First-principles data

Q: What does r2SCAN on HSE06 geometries give for the niobium-sulfur pair (Nb_{Hf}–S_{O}) in baddeleyite-type hafnium(IV) oxide (charge 0, spin 1/2, on the O site with 3 Hf at a mean 2.08 Å, about C1 symmetry, nucleus: O with 2 Hf at 2.07 to 2.08 Å and 1 Nb at 2.09 Å, 2.09 Å from the atom with the most spin) (remark: in a test radical the isotropic part was over 25% off the all-electron value)?
A: The ¹⁷O isotropic hyperfine coupling constant is -1.66 MHz and the anisotropic part b of the ¹⁷O hyperfine interaction (A∥ = a_iso + 2b) is -3.95 MHz.